DFT results

crystal; symmetry; system; functional; remark; work function φ [eV]
RuCuZn2; #166; (10-10) facet, 7.7 Å thin film; r2SCAN meta-GGA; -; 4.4
Ag8In2Sn; C2/m; (110) surface, 8.1 Å film; MGGAC; -; 4.2
Sr6Pt2Pd; -; (10-10)-cut slab, thickness ≈ 13 Å, indices referred to the ordered cell, Cu substituted for the outermost Pt; r2SCAN meta-GGA; -; 2.7
YbZnPb; #186; (10-10) facet, 16.3 Å thin film; GAM; -; 4.0
YNb2O6; #12; (010) facet, 3.8 Å thin film; HISS; -; 3.8
LiRhSe2; #164; (10-10) facet, 16.3 Å thin film; DFT (PBEsol); -; 5.2
NbPd7; I4/mmm; (100) surface, 7.8 Å film; vdW-DF3-opt1; -; 5.1
Nb5W4Mo; P4/mmm; (101) surface, 6.3 Å film; DFT (PBEsol); -; 4.0
IrB (iridium monoboride); #187; (11-20) facet, 10.6 Å thin film; SOGGA; -; 5.4
AuAg3In8; Pm-3m; (111) surface, 7.6 Å film; HSE06 hybrid DFT; -; 3.9
Sn3Ge4C; P3m1; (11-20) surface, 10.1 Å film; r2SCAN+rVV10; -; 4.7
CaMnIrGe2; #119; (100) facet, 4.0 Å thin film; HSE06 hybrid DFT; -; 3.5
Pd5Ni; #123; (110) facet, 5.8 Å thin film; DFT (PBEsol); -; 5.2
Hf2CN; #129; (100) facet, 6.4 Å thin film; HSE03+SOC; -; 3.2
Pd4Au3; Immm; (010) surface, 9.9 Å film; r2SCAN+D3(BJ)-ATM; -; 5.2
RuRhAlSi; #216; (110) facet, 4.2 Å thin film; vdW-DF3-opt1; -; 5.0
PtNiCu3; #44; (010) facet, 3.5 Å thin film; PBEsol+SOC; -; 4.8
WRh2; #62; (010) facet, 8.7 Å thin film; r2SCAN meta-GGA; -; 5.0
Fr2Ni3Te4; #69; (110) facet, 8.6 Å thin film; BEEF-vdW; -; 3.5
Sc4Pt2CuZn; #166; (11-20) facet, 9.2 Å thin film; HSE06 hybrid DFT; -; 3.7
TiNbAlN; #187; (11-20) facet, 4.5 Å thin film; DFT (PBEsol); -; 3.7
Sc4CS3; #139; (100) facet, 7.6 Å thin film; HSE06 hybrid DFT; -; 2.7
Co2PtNi3Al6; -; (100)-cut slab, film thickness ca. 12 Å, Miller indices {102} in the underlying tetragonal lattice, Cu substitution at the outermost Co positions; HSE12; doubtful; 4.7
InAl4PSb4; #82; (100) facet, 4.8 Å thin film; TASK; doubtful; 4.9
Np2Ni2In; #127; (100) facet, 7.0 Å thin film; DFT (PBEsol); not the ground state; 3.2
Ag2CuAl; #99; (110) facet, 8.5 Å thin film; vdW-DF3-opt2; -; 4.7
TiAg2; #191; (10-11) facet, 6.7 Å thin film; rev-vdW-DF2; -; 4.6
BaAg4Zn4; #87; (101) facet, 8.1 Å thin film; DFT (PBEsol); -; 3.7
ScZr5Rh6; Cmmm; (010) surface, 20.7 Å film; DFT (PBEsol); -; 4.0
La2NBi; #129; (100) facet, 11.9 Å thin film; BLYP; -; 2.1
CoGaGe; #216; (110) facet, 5.9 Å thin film; HSE06 hybrid DFT; doubtful; 4.7
TaO2 (tantalum dioxide); #14; (001) facet, 7.6 Å thin film; r2SCAN meta-GGA; -; 4.4